{"formula": "Ca2NiMoO6", "sg": "No. 2", "xc": "r2SCAN+U", "maximum on-site magnetic moment [μ_B]": 1.67, "net magnetization [T]": 0.00, "magnetic energy difference ΔE = E_other − EFM (lowest-energy other order) [meV per magnetic atom]": -6}
{"formula": "CsP2N3F2", "sg": "No. 212", "xc": "HSEsol", "V/N [Å³/atom]": 17.3}
{"formula": "Ni2SiO5", "sg": "No. 6", "xc": "r2SCAN+U", "maximum on-site magnetic moment [μ_B]": 1.68, "net magnetization [T]": 0.06}
{"formula": "GeN", "sg": "No. 12", "xc": "r2SCAN", "density [g/cc]": 5.25, "energy relative to competing phases [meV per atom]": 66, "E_coh [eV atom⁻¹]": 4.41, "D(EF) [per eV per atom]": 0.04}
{"formula": "Sc2Rh4IrAlB2", "sg": "P4/mbm", "xc": "r2SCAN", "net magnetization [μB per atom]": 0.00}
{"formula": "YScAl2O6", "sg": "No. 31", "xc": "r2SCAN, Reuss's bound at 300 K", "r2SCAN Reuss-averaged bulk modulus at 300 K [GPa]": 209.5}
{"formula": "TeSeO", "sg": "No. 2", "xc": "r2SCAN+rVV10", "enthalpy of formation [eV atom⁻¹]": -0.53}
{"formula": "BaAu3GaS4", "sg": "C2221", "xc": "r2SCAN", "density [g/cc]": 6.74, "energy relative to competing phases [meV per atom]": 54, "E_coh [eV atom⁻¹]": 3.83}
{"formula": "Tl4TiO4", "sg": "No. 11", "xc": "r2SCAN", "V/N [Å³/atom]": 21.9}
{"formula": "ZnFeAuSe3", "sg": "No. 16", "xc": "r2SCAN+rVV10", "density [g/cc]": 6.75, "energy relative to competing phases [meV per atom]": 45, "E_coh [eV atom⁻¹]": 3.49, "D(EF) [per eV per atom]": 0.07}
{"formula": "CaCd2Br6", "sg": "No. 162", "xc": "r2SCAN", "V/N [Å³/atom]": 30.3}
{"formula": "Sn2Te2S", "sg": "R-3m", "xc": "rev-vdW-DF2", "enthalpy of formation [eV atom⁻¹]": -0.27}